{"formula": "LuRu₂Si₂", "sg": "#139", "xc": "r2SCAN", "shear modulus [GPa]": 84, "Young's modulus [GPa]": 217}
{"formula": "NiSi₃Sr", "sg": "#107", "xc": "r2SCAN", "shear modulus [GPa]": 64, "Young's modulus [GPa]": 157}
{"formula": "O₃PtTi", "sg": "#2", "xc": "r2SCAN+U", "shear modulus [GPa]": 56, "Young's modulus [GPa]": 150}
{"formula": "O₄TiV₂", "sg": "#74", "xc": "r2SCAN+U", "shear modulus [GPa]": 80, "Young's modulus [GPa]": 199}
{"formula": "Li2BaMg10", "sg": "Fmmm", "xc": "r2SCAN", "shear modulus [GPa]": 14, "Young's modulus [GPa]": 36}
{"formula": "Cu2CdGeTeS3", "sg": "Cm", "xc": "r2SCAN", "shear modulus [GPa]": 27, "Young's modulus [GPa]": 71}
{"formula": "corundum-type Mg₄O₉Ta₂", "xc": "r2SCAN", "shear modulus [GPa]": 86, "Young's modulus [GPa]": 219}
{"formula": "SiTe", "sg": "P-3m1", "xc": "r2SCAN+rVV10", "shear modulus [GPa]": 24, "Young's modulus [GPa]": 58}
{"formula": "GaPd₇", "sg": "#225", "xc": "r2SCAN", "shear modulus [GPa]": 45, "Young's modulus [GPa]": 125}
{"formula": "Ca₂CoO₆Re", "sg": "#14", "xc": "r2SCAN+U", "shear modulus [GPa]": 64, "Young's modulus [GPa]": 168}
{"formula": "BaOsSi", "sg": "#129", "xc": "PBEsol", "shear modulus [GPa]": 19, "Young's modulus [GPa]": 43}
{"formula": "niobium hemicarbide", "sg": "#60", "xc": "r2SCAN", "shear modulus [GPa]": 118, "Young's modulus [GPa]": 305}